Simulation summary

## Pb3HfNb2O9 (Cmmm)
MACE-MPA-0 (machine-learned potential) results
remark: without LO-TO splitting
highest zone-center phonon: 634 cm⁻¹

## Sr6N2BiAs (Fm-3m)
PET-OMAD-S (machine-learned potential) results
remark: without LO-TO splitting
highest zone-center phonon: 416 cm⁻¹

## LaYO3 (P3m1), at 7.5 gigapascals
PET-OMat-S (machine-learned potential) results
remark: without LO-TO splitting
highest zone-center phonon: 501 cm⁻¹

## K2Li2GeSe4 (Fddd)
DFT-r2SCAN results
remark: without LO-TO splitting
highest zone-center phonon: 404 cm⁻¹